Calculated properties

Ru2Al3 (I4/mmm), Br at a vacancy trap on the Ru sublattice, Br coordinated by 4 Ru and 5 Al, one Al displaced from its site onto the Ru sublattice, vacancy formation energy included, Br referenced to Br2 gas and removed Ru to elemental Ru; RPBE on rescaled r2SCAN geometries (remark: not checked against measurements); energy of solution ΔE_sol (ZPE not included): 4.45 eV; E_sol incl. r2SCAN ZPE: 4.48 eV